DFT results

## low-density amorphous InGaZnO4 (5.53 g/cm³), O atom (bonded to 2 Ga and 1 Zn; 3.10 Å from the defect) at an O vacancy holding one H (charge +1; as H on metal; the missing O was bonded to 3 In and 1 Ga; nearest metals Ga at 1.9 Å, In at 2.5 Å, In at 2.5 Å, In at 2.6 Å and Ga at 3.3 Å)
HSE06 on r2SCAN geometries results
remark: such values missed their lab check; a learned potential made the glass
¹⁷O quadrupole coupling constant (C_Q): 5.95 MHz

## non-crystalline In–Ga–Zn oxide with [In]:[Ga]:[Zn] = 5:1:6, O atom (bonded to 4 In; 3.28 Å from the defect) at an O vacancy (charge 0; the missing O was bonded to 4 In; nearest metals In at 1.5 Å, In at 2.1 Å, In at 2.2 Å, In at 2.6 Å and Zn at 3.7 Å)
DFT (r2SCAN) results
remark: such values missed their lab check; a learned potential made the glass
¹⁷O quadrupole coupling constant (C_Q): 1.66 MHz
electric field gradient asymmetry parameter: 0.75

## amorphous In2O3, O atom (bonded to 3 In; 2.41 Å from the defect) at an O vacancy (charge 0; the missing O was bonded to 4 In; nearest metals In at 1.8 Å, In at 2.2 Å, In at 2.9 Å, In at 3.0 Å and In at 3.1 Å)
LAK on r2SCAN geometries results
remark: such values missed their lab check; a learned potential made the glass; it may ionize in a larger cell; includes a lasting rearrangement of the glass
¹⁷O quadrupole coupling constant (C_Q): 5.85 MHz

## amorphous indium zinc oxide with an atomic In:Zn ratio of 1:3, O atom (bonded to 2 In and 2 Zn; 2.10 Å from the defect) at interstitial H (charge +1; as a hydroxyl; nearest metals Zn at 2.2 Å, Zn at 2.3 Å, In at 2.7 Å, In at 2.8 Å and Zn at 2.9 Å)
DFT (r2SCAN) results
remark: such values missed their lab check; a learned potential made the glass
¹⁷O quadrupole coupling constant (C_Q): 3.20 MHz
electric field gradient asymmetry parameter: 0.13

## amorphous Ga2O3, O atom (bonded to 3 Ga; 2.62 Å from the defect) at interstitial H (charge +1; as a hydroxyl; nearest metals Ga at 2.2 Å, Ga at 2.3 Å, Ga at 2.6 Å, Ga at 2.9 Å and Ga at 2.9 Å)
LAK on r2SCAN geometries results
remark: such values missed their lab check; a learned potential made the glass; includes a lasting rearrangement of the glass
¹⁷O quadrupole coupling constant (C_Q): 4.75 MHz

## non-crystalline In–Ga–Zn oxide with [In]:[Ga]:[Zn] = 1:1:2, O atom (bonded to 1 Ga and 3 Zn; 3.90 Å from the defect) at interstitial H (charge -1; as a hydroxyl; nearest metals Zn at 2.3 Å, Zn at 2.4 Å, In at 2.5 Å, Ga at 2.6 Å and Ga at 2.8 Å)
LAK on r2SCAN geometries results
remark: such values missed their lab check; a learned potential made the glass; it may ionize in a larger cell; metals trap two of the electrons, and in HSE06 such forms are almost never as stable as charge +1
¹⁷O quadrupole coupling constant (C_Q): -3.72 MHz

## non-crystalline In–Ga–Zn oxide with [In]:[Ga]:[Zn] = 2:2:1, O atom (bonded to 2 Ga and 1 Zn at 1.86 to 1.97 Å), melt-quench model no. 6, without defects
LAK on r2SCAN geometries results
remark: such values missed their lab check; a learned potential made the glass
¹⁷O quadrupole coupling constant (C_Q): 4.83 MHz

## amorphous In-Zn oxide (In:Zn = 2:1), O atom (bonded to 1 In and 3 Zn; 3.72 Å from the defect) at interstitial H (charge +1; as a hydroxyl; nearest metals Zn at 2.3 Å, In at 2.6 Å, In at 2.6 Å, Zn at 2.6 Å and In at 2.9 Å)
LAK on r2SCAN geometries results
remark: such values missed their lab check; a learned potential made the glass
¹⁷O quadrupole coupling constant (C_Q): 1.82 MHz